Calculated properties

Q: What does DFT-PBE give for WC-type TaN (+3.6% [0001] uniaxial strain, lateral dimensions fixed)?
A: The lowest zone-center optical phonon frequency (negative if imaginary) is 456.1 cm⁻¹.

Task: estimate the DFT-PBEsol result for C40 CrSi2 (under 4.5 GPa).
Answer: lowest zone-center optical phonon frequency (negative if imaginary) 207.8 cm⁻¹